| compound | space group | functional | remark | highest zone-center phonon [cm⁻¹] |
|---|---|---|---|---|
| Rb2NbF4 | I4/mmm | PBEsol | without LO-TO splitting | 492 |